DFT results

| Crystal | Case | Theory | Remark | Result |
|---|---|---|---|---|
| bare Ru(0001) | reaction [C6H17N2Si]* + Ru(tmm)(CO)3 → [C6H17N2Si]Ru(tmm)(CO)2* + CO (Ru(tmm)(CO)3 = tricarbonyl(trimethylenemethane)ruthenium) at a full inhibitor layer of bis(dimethylamino)dimethylsilane (bound by SiMe2(NMe2)2 → SiC6H17N2* + ½ H2; 1.9 per nm²), 1.57 nm² cell, gas at 10 Pa | transition-state theory on optB88-vdW//r2SCAN+rVV10 | not checked against measurements; an unconfirmed saddle; with estimated vibrations | log10(r_net / s⁻¹) per site at 150 °C, competing reactions neglected -16.1; log10(r_net / s⁻¹) per site at 250 °C, competing reactions neglected -13.3; log10(r_net / s⁻¹) per site at 350 °C, competing reactions neglected -11.3 |
| non-crystalline SiO₂ with 4.1 surface OH groups per square nanometer | reaction O-H* + Mo(NtBu)2(NMe2)2 → O-Mo(NtBu)2(NMe2)* + HNMe2 (Mo(NtBu)2(NMe2)2 = bis(tert-butylimido)bis(dimethylamido)molybdenum), 1.45 nm² slab cell, gas phase at 10 Pa | transition-state theory on rev-vdW-DF2//r2SCAN+rVV10 | this method missed its lab check on sticking probabilities; an upper limit; no saddle was found; one patch of a glass that a learned potential made; the slab has a lower form | log10(r_net / s⁻¹) per site at 150 °C, competing reactions neglected 4.2; log10(r_net / s⁻¹) per site at 250 °C, competing reactions neglected 4.1; log10(r_net / s⁻¹) per site at 350 °C, competing reactions neglected 4.1; log10(r_net / s⁻¹) per site at 450 °C, competing reactions neglected 4.0 |
| amorphous Al2O3 with 7.2 OH per nm² | reaction Ru(tmm)(CO)3 → Ru(tmm)(CO)2* + CO (Ru(tmm)(CO)3 = tricarbonyl(trimethylenemethane)ruthenium) at a full inhibitor layer of aniline (bound by aniline + OH* → C6H6N* + H2O; 4.5 per nm²), 1.11 nm² cell, gas at 10 Pa | transition-state theory on ωB97M-V//r2SCAN+rVV10 | not checked against measurements; a surface atom is drawn up, over an unknown barrier; from a constrained structure, not a true saddle; one patch of a glass that a learned potential made; the final products' energy is unknown; the slab has a lower form; with estimated vibrations | log10(r_net / s⁻¹) per site at 150 °C, competing reactions neglected -71.3; log10(r_net / s⁻¹) per site at 250 °C, competing reactions neglected -57.8; log10(r_net / s⁻¹) per site at 350 °C, competing reactions neglected -48.5 |
| a-Si₃N₄ with 4.3 NH₂/nm² and 4.3 NH/nm² | reaction [C2H3O2]* + Ru(C6H6)(chd) → [C2H3O2]Ru(C6H6)* + chd (Ru(C6H6)(chd) = (benzene)(1,3-cyclohexadiene)ruthenium) at a full inhibitor layer of acetic acid (bound by AcOH + NH2* → C2H3O2* + NH3; 4.3 per nm²), less one molecule per cell,, 1.16 nm² slab cell, gas phase at 10 Pa | transition-state theory on rev-vdW-DF2//r2SCAN+rVV10 | not checked against measurements; from a constrained structure, not a true saddle; its edge-sharing tetrahedra may be unusually reactive; one patch of a glass that a learned potential made; the slab has a lower form; the true top may be higher; with estimated vibrations | log10(r_net / s⁻¹) per site at 150 °C, competing reactions neglected -26.9; log10(r_net / s⁻¹) per site at 250 °C, competing reactions neglected -21.9; log10(r_net / s⁻¹) per site at 350 °C, competing reactions neglected -18.5 |
| non-crystalline HfO₂ with 6.7 surface OH groups per square nanometer | reaction C4H12NSi* + H2 → C4H13NSi + H* at a full inhibitor layer of bis(dimethylamino)dimethylsilane (bound by SiMe2(NMe2)2 + H* → SiC4H12N* + C2H7N; 1.7 per nm²), 1.19 nm² slab cell, gas phase at 10 Pa | transition-state theory on ωB97M-V//r2SCAN+rVV10 | r2SCAN+rVV10 missed its lab check on layers' densities and losses; from a constrained structure, not a true saddle; one patch of a glass that a learned potential made; with estimated vibrations | log10(r_net / s⁻¹) per site at 150 °C, competing reactions neglected -31.4; log10(r_net / s⁻¹) per site at 250 °C, competing reactions neglected -25.1; log10(r_net / s⁻¹) per site at 350 °C, competing reactions neglected -20.7; log10(r_net / s⁻¹) per site at 450 °C, competing reactions neglected -17.6 |
| clean W(110) | reaction C4H10O3P* + H2O → BuPO3H2 + OH* at a full inhibitor layer of butylphosphonic acid (bound by BuPO3H2 → PC4H10O3* + ½ H2; 5.4 per nm²), 1.48 nm² slab cell, gas phase at 10 Pa | transition-state theory on r2SCAN+rVV10 | this method missed its lab check on layers' densities and losses; other bonds change too; the loss may only thin the layer | log10(r_net / s⁻¹) per site at 150 °C, competing reactions neglected -12.3; log10(r_net / s⁻¹) per site at 250 °C, competing reactions neglected -8.2; log10(r_net / s⁻¹) per site at 350 °C, competing reactions neglected -6.4; log10(r_net / s⁻¹) per site at 450 °C, competing reactions neglected -5.5 |
| bare TiN(100) | reaction [C2H5O]* + MoCl5 → Cl* + [C2H5O]MoCl4 at a full inhibitor layer of ethanol (bound by EtOH → C2H5O* + ½ H2; 6.7 per nm²), less one molecule per cell,, 1.78 nm² cell, gas at 10 Pa | transition-state theory on rev-vdW-DF2//r2SCAN+rVV10 | not checked against measurements; no saddle was found; the adsorbed product is only the whole precursor, with a bridging ligand; the products lie above the transition state; with estimated vibrations | log10(r_net / s⁻¹) per site at 250 °C, competing reactions neglected 3.9; log10(r_net / s⁻¹) per site at 400 °C, competing reactions neglected 4.1; log10(r_net / s⁻¹) per site at 550 °C, competing reactions neglected 4.0 |